{"formula": "tetragonal (P42/nmc) Hf₀.₂₅Zr₀.₇₅O₂:Ga with Ga at a cation-site fraction of 6.25% and compensating V_O at an O-site fraction of 1.56%", "case": "stress-free, one quasi-random Zr23Hf7Ga2O63 cell", "xc": "DFT (LDA)", "remark": "the same calculation in r2SCAN+rVV10 missed its lab check", "⟨ε^S⟩, static relative permittivity": 38.1, "smallest eigenvalue of the static ε_r tensor at zero strain change": 20.7, "intermediate principal low-frequency dielectric constant at constant strain, ionic plus electronic": 44.5, "highest principal static relative permittivity at constant strain": 49.2}
{"formula": "P42/nmc tetragonal HfO₂ containing 6.25% aluminum and 3.12% molybdenum on the metal sites", "case": "stress-free, one quasi-random Hf29Al2MoO64 cell", "xc": "hybrid DFT (HSE06)", "remark": "the same calculation in r2SCAN+rVV10 missed its lab check; the tetragonal cell is distorted, and is tetragonal only on average; functionals disagree widely", "⟨ε^S⟩, static relative permittivity": 23.4, "smallest eigenvalue of the static ε_r tensor at zero strain change": 16.7, "intermediate principal low-frequency dielectric constant at constant strain, ionic plus electronic": 24.7, "highest principal static relative permittivity at constant strain": 28.7}
{"formula": "polar orthorhombic (Pca21) HfO2 with Y on 6.25% of the cation sites and H on 3.12% of the anion sites", "case": "stress-free, one quasi-random Hf30Y2O62H2 cell", "xc": "DFT-PBEsol", "⟨ε^S⟩, static relative permittivity": 22.1, "static dielectric tensor component ε_11 at fixed strain, with 1 along the long axis a": 19.5, "ε_22^S (static)": 23.8, "ε_33^S (static, polar axis c)": 22.8}
{"formula": "tetragonal (P42/nmc) HfO2 with Ba on 6.25% of the cation sites and compensating vacancies on 3.12% of the O sites", "case": "clamped to the polar phase's (111) plane at 0% biaxial strain, in its own lowest orientation, one quasi-random Hf30Ba2O62 cell", "xc": "DFT (r2SCAN)", "remark": "the same calculation in r2SCAN+rVV10 missed its lab check; the tetragonal cell is distorted, and is tetragonal only on average", "⟨ε^S⟩, static relative permittivity": 28.9, "zero-frequency out-of-plane permittivity, strain-clamped, with the fourfold axis roughly 55° from the film normal": 29.2, "smallest eigenvalue of the static ε_r tensor at zero strain change": 22.9, "intermediate principal low-frequency dielectric constant at constant strain, ionic plus electronic": 29.9, "highest principal static relative permittivity at constant strain": 33.8}
{"formula": "Cd-substituted perovskite SrHfO₃ (1 Cd on Sr sites per 8 formula units)", "case": "stress-free, space group P-4m2, pseudocubic axes a ≤ b ≤ c, single domain at 0 K and fixed strain", "xc": "DFT-PBEsol", "remark": "the same calculation in r2SCAN+rVV10 missed its lab check", "mean static dielectric constant ε_0": 45.9, "zero-frequency relative permittivity along a": 43.7, "static ε_r along b": 43.7, "ε_c(0)": 50.1}
{"formula": "polar Pca2₁ ZrO₂ with cation-site fractions of 3.12% Ge and 3.12% Ce", "case": "stress-free, one quasi-random Zr30GeCeO64 cell", "xc": "r2SCAN+rVV10", "⟨ε^S⟩, static relative permittivity": 25.9, "static dielectric tensor component ε_11 at fixed strain, with 1 along the long axis a": 21.4, "ε_22^S (static)": 27.6, "ε_33^S (static, polar axis c)": 28.7}
{"formula": "perovskite SrTiO3 with 1 Bi for Sr and 1 Na for Sr in 8 formula units", "case": "lowest arrangement found, stress-free, space group P1, pseudocubic axes a ≤ b ≤ c, single domain at 0 K and fixed strain", "xc": "DFT-PBEsol", "remark": "the same calculation in r2SCAN+rVV10 missed its lab check; a very soft mode makes the permittivity uncertain along one axis; functionals disagree over twofold along one direction; functionals give different space groups; the cell is polar, so this may be a frozen ferroelectric's response; omits the quantum motion that keeps real SrTiO3 non-polar", "mean static dielectric constant ε_0": 116, "zero-frequency relative permittivity along a": 127, "static ε_r along b": 159, "ε_c(0)": 63.5}
{"formula": "tetragonal (P42/nmc) Hf0.5Zr0.5O2 with Y on 3.12% of the cation sites and P on 3.12% of the cation sites", "case": "stress-free, one quasi-random Hf15Zr15YPO64 cell", "xc": "hybrid DFT (HSE06)", "remark": "the same calculation in r2SCAN+rVV10 missed its lab check; linear only in small fields; functionals disagree widely", "⟨ε^S⟩, static relative permittivity": 77.9, "smallest eigenvalue of the static ε_r tensor at zero strain change": 23.6, "intermediate principal low-frequency dielectric constant at constant strain, ionic plus electronic": 54.6, "highest principal static relative permittivity at constant strain": 155.5}
{"formula": "(001) rs-MgO/rs-BeO SL", "case": "2 and 1 cation planes in turn, stress-free, space group Cm, pseudocubic axes a ≤ b, single domain at 0 K and fixed strain", "xc": "DFT-PBEsol", "remark": "not checked against measurements; the rock-salt cell is probably only metastable; functionals give different forms of the rock-salt cell; functionals disagree over twofold along one direction; functionals disagree on how polar it is; r2SCAN+rVV10 misses the rise in permittivity seen in real (Be,Mg)O films", "mean static dielectric constant ε_0": 8.77, "ε_⊥(ω = 0) normal to the layers": 9.18, "zero-frequency relative permittivity along a": 8.55, "static ε_r along b": 8.55, "ε_c(0)": 9.23}
{"formula": "monoclinic (P21/c) ZrO2 with La on 3.12% of the cation sites and H on 1.56% of the anion sites", "case": "stress-free, one quasi-random Zr31LaO63H cell", "xc": "r2SCAN+rVV10", "⟨ε^S⟩, static relative permittivity": 20.1, "smallest eigenvalue of the static ε_r tensor at zero strain change": 16.5, "intermediate principal low-frequency dielectric constant at constant strain, ionic plus electronic": 21.2, "highest principal static relative permittivity at constant strain": 22.7}
{"formula": "rock-salt MgO with 1 Li on Mg sites and 1 F on O sites in a 16-formula-unit supercell", "case": "lowest arrangement found, stress-free, space group I4mm, pseudocubic axes a ≤ b ≤ c, single domain at 0 K and fixed strain", "xc": "r2SCAN+rVV10 with PBEsol's Born charges and ε∞", "remark": "this method missed its lab check; r2SCAN+rVV10 misses the rise in permittivity seen in real (Be,Mg)O films", "mean static dielectric constant ε_0": 9.56, "zero-frequency relative permittivity along a": 9.21, "static ε_r along b": 9.74, "ε_c(0)": 9.74}
{"formula": "nonstoichiometric perovskite SrZrO₃ missing 1 Sr and 1 O per 8-formula-unit supercell", "case": "lowest arrangement found, stress-free, space group Pm, pseudocubic axes a ≤ b ≤ c, single domain at 0 K and fixed strain", "xc": "r2SCAN+rVV10 with PBEsol's Born charges and ε∞", "remark": "this method missed its lab check", "mean static dielectric constant ε_0": 29.2, "zero-frequency relative permittivity along a": 29.0, "static ε_r along b": 28.2, "ε_c(0)": 30.5}